formula  space group  case  method  E(ε) − E(0) [meV atom⁻¹]  mean in-plane stress σ∥ (positive = tensile) [GPa]
PbSn4Se5  C2/m  (001)-plane biaxial strain: +2.4%, cell clamped out of plane  GAM  8.978  1.866
Ba2UP2O10  C2/m  +2.25% biaxial strain parallel to (100)  r²SCAN  4.094  1.793